Calculated properties

Ge, substitutional chromium atom, at the measured lattice, charge -1, spin 3/2, about C3v symmetry, nucleus: Ge with 4 Ge at 2.43 to 2.45 Å, 6.12 Å from the atom with the most spin, mean of 3 alike; HSE06 hybrid DFT (remark: may be spin-contaminated; sensitive to the k-mesh; the isotropic part lacks core polarization); isotropic hyperfine coupling A$_{iso}$ of the ⁷³Ge nucleus: -2.58 MHz; b(⁷³Ge) (hyperfine tensor with A∥ = a + 2b): -0.04 MHz